According to r2SCAN+SOC, triclinic Cs2ThH2S4 (P-1) (remark: doubtful) has a mean electron effective mass of 0.85 electron masses.